DFT results

When RbNpSeS (R3m, no. 160) is calculated with r²SCAN+rVV10, the total magnetic moment per atom is 1.0 Bohr magnetons per atom.